Simulation summary

Formula	Case	Method	Remark	Result
free-standing Hf0.5Zr0.5O2 slab (parent phase: polar orthorhombic Pca21, orientation: (011), cation layers: 8)	c-axis polarization, alternating hafnium and zirconium planes, HF uptake of 1 per 37 Å² per side	one-shot HSE06 on r2SCAN+rVV10 orbitals and geometries	not checked against measurements; includes the effect of the field from its faces' net charge; it may have no barrier to the lower form; rough, as the bare film leaves this phase; only metastable	reaction energy per HF taken up by the bare film (negative if exothermic) -1.513 eV
a free-standing (011) film of 8 cation layers cut from polar orthorhombic (Pca21) ZrO2	polar axis c, with 3 HCl taken up on each face per 38 Å² cell	r2SCAN+rVV10	not checked against measurements; includes the effect of the field from its faces' net charge; it may have no barrier to the lower form; rough, as the bare film leaves this phase; only metastable	reaction energy per HCl taken up by the bare film (negative if exothermic) -1.232 eV
a free-standing (001) film of 6 cation layers cut from polar orthorhombic (Pca21) HfO2	polar axis c, with 2 H2O taken up on each face per 26 Å² cell, faces named by its polarization as cut	r2SCAN on r2SCAN+rVV10 geometries	the same calculation in r2SCAN+rVV10 missed its lab check; the film left that phase as it relaxed, and what it became depends on the search; rough, as the bare film leaves this phase	reaction energy per H2O taken up by the bare film (negative if exothermic) -1.408 eV